{"compound": "step Ru(acac)2(CO)2* → Ru(acac)(CO)2* + acac* on an Ru(10-15) slab carrying 4.1 preadsorbed CH3 per nm²", "system": "1.69 nm² cell, acac: acetylacetonate", "method": "harmonic transition-state theory on RPBE//rev-vdW-DF2", "remark": "any barrier to entering the layer is left out; DFT didn't follow the whole path; may be too fast, as any rise to the separated fragments isn't counted", "log10 γ (reaction probability per gas-phase collision with the surface, no blocking by the layer, 300 °C)": -33.9}